Simulation summary

MACE-MPA-0 (machine-learned potential) gives the (11-20) surface of Ti2CoAl (space group R3m, no. 160) (4.3 Å film) a surface energy σ of 1.64 J/m².

PET-MAD-S 1.6 (machine-learned potential) predicts that the (001) surface of Ti8Nb (space group I4/mmm) (6.0 Å film) has a surface energy σ of 1.84 J/m².

r2SCAN+SOC predicts that the (100) surface of HfPd2Au6 (space group C2/m) (11.7 Å film) (remark: doubtful: it includes the strain energy of another functional's geometry) has a surface energy σ of 1.13 J/m².

PET-OMat-S (machine-learned potential) predicts that the (100) surface of Fe3Ir (space group Pmmn, no. 59) (8.0 Å film) has a surface energy σ of 2.21 J/m².

r2SCAN+SOC predicts that the (001) surface of Ag2CuIn4 (space group C2/m, no. 12) (10.5 Å film) (remark: doubtful: it includes the strain energy of another functional's geometry) has a surface energy σ of 0.67 J/m².

SG4 predicts that the (010) surface of NbNiGe (space group Pnma, no. 62) (5.6 Å film) (remark: doubtful: it includes the strain energy of another functional's geometry) has a surface energy σ of 2.67 J/m².

HSE06 hybrid DFT gives the (100) surface of Pd5Cu2Sb (space group I4/mmm, no. 139) (10.1 Å film) (remark: doubtful: it includes the strain energy of another functional's geometry) a surface energy σ of 1.33 J/m².

PET-OMat-S (machine-learned potential) gives the (100) surface of SrCo2GeN (space group Cmcm) (7.8 Å film) a surface energy σ of 1.22 J/m².

r2SCAN meta-GGA gives the (010) surface of In5Cl3I2 (space group C2/m) (7.2 Å film) (remark: doubtful: the cell's symmetry or starting geometry may have kept it from a lower structure) a surface energy σ of 0.12 J/m².

optB88-vdW predicts that the (101) surface of Ir2NiO6 (space group P42/mnm, no. 136) (8.0 Å film) (remark: doubtful: it includes the strain energy of another functional's geometry) has a surface energy σ of 2.58 J/m².

DFT (PBEsol) gives the (110) surface of Mg3Gd (space group Fm-3m) (7.7 Å film) (remark: not the ground state) a surface energy σ of 0.95 J/m².

r2SCAN meta-GGA predicts that the (100) surface of PdAu4In (space group C2/m, no. 12) (17.4 Å film) has a surface energy σ of 1.03 J/m².

HSE12s predicts that the (010) surface of ZrTi2Nb6 (space group C2/m, no. 12) (4.6 Å film) (remark: doubtful: it includes the strain energy of another functional's geometry) has a surface energy σ of 2.03 J/m².

r2SCAN meta-GGA gives the (110) surface of Zr2Ta2Rh (space group I4/mmm, no. 139) (4.7 Å film) a surface energy σ of 2.05 J/m².

r2SCAN meta-GGA predicts that the (10-10) surface of NiAuIn2 (space group P-3m1, no. 164) (14.4 Å film) has a surface energy σ of 0.86 J/m².

DFT (PBEsol) gives the (110) surface of Mg4TiPt5 (space group P4/mmm, no. 123) (4.1 Å film) a surface energy σ of 1.62 J/m².